DFT results

YAu₂As₂ (No. 164)
functional: LAK
density of states within about 0.2 eV of the Fermi level: 0.343 states/eV per atom

Ge2MnSe4 (R-3m), at 2 GPa
functional: DFT-r2SCAN
density of states within about 0.2 eV of the Fermi level: 0.380 states/eV per atom
spin polarisation near the Fermi level: 48.59 %
largest spin moment on one atom: 3.923 μB

MgNb₂Ru₃ (No. 123)
functional: r2SCAN+rVV10
remark: doubtful: the average over energy may be far from the value at the Fermi level itself, and can even change the other way
density of states within about 0.2 eV of the Fermi level: 0.379 states/eV per atom

Mg₄CuGa (No. 97)
functional: HSE12
density of states within about 0.2 eV of the Fermi level: 0.339 states/eV per atom